crystal & system & functional & remark & a$_{iso}$(¹⁴N) [MHz] & b(¹⁴N) in A∥ = a + 2b [MHz] \\
\hline
β-trisilicon tetranitride & C-O pair (C$_{N}$–O$_{i}$), charge +2, spin 1/2, on the N site with 3 Si at a mean 1.73 Å, about C1 symmetry, nucleus: N with 1 C at 1.46 Å and 3 Si at 1.92 to 1.94 Å, 1.46 Å from the atom with the most spin & r²SCAN on HSE06 geometries & in a test radical the isotropic part was over 25% off the all-electron value & 0.53 & 2.09 \\